crystal, symmetry, system, method, result
In3PS3, "Cm, #8", -, r2SCAN, lowest optical phonon at the zone centre (negative if imaginary) 40.75 cm⁻¹
YBaO2Cl, "P4mm, #99", -, r2SCAN, lowest optical phonon at the zone centre (negative if imaginary) 111.7 cm⁻¹; mean lattice thermal conductivity at 300 K 9.092 W/(m K); lattice thermal conductivity across the c axis at 300 K 11.76 W/(m K); lattice thermal conductivity along the c axis at 300 K 3.753 W/(m K); mean lattice thermal conductivity at 300 K with a single isotope of each element 9.135 W/(m K)
In3AlP2AsSb, "P1, #1", -, HSE06, lowest optical phonon at the zone centre (negative if imaginary) 62.28 cm⁻¹
BaCrF6, R-3m, -1% biaxial strain in the (0001) plane, MACE-MPA-0 (machine-learned potential), lowest optical phonon at the zone centre (negative if imaginary) 39.36 cm⁻¹
AcNaSbH, "P-6m2, #187", +2% uniaxial strain along [0001], rVV10, lowest optical phonon at the zone centre (negative if imaginary) 57.26 cm⁻¹
orthorhombic SiS2, -, -1.5% uniaxial strain along [100], rev-vdW-DF2, lowest optical phonon at the zone centre (negative if imaginary) 86.95 cm⁻¹
Zn5HgS4Te2, "R3, #146", +3% shear strain between [11-20] and [0001], PET-OMAD-S (machine-learned potential), lowest optical phonon at the zone centre (negative if imaginary) 40.80 cm⁻¹
Ir7Ti, "Fm-3m, #225", "+2% biaxial strain in the (001) plane, other dimensions held", PBEsol, lowest optical phonon at the zone centre (negative if imaginary) 94.66 cm⁻¹